Computed values

crystal  symmetry  system  functional  lattice parameter along the a axis [Å]  length of lattice vector c [Å]  density ρ [g/cm3]  average nearest-neighbor distance [Å]  distance from nitrogen to the closest atom in its first coordination shell [Å]  d_max from N to its first coordination shell [Å]
Mo5 N3 W1  P3m1  +1% biaxial strain in the (0001) plane  r2SCAN  2.908  14.89  10.75  2.152  2.147  2.170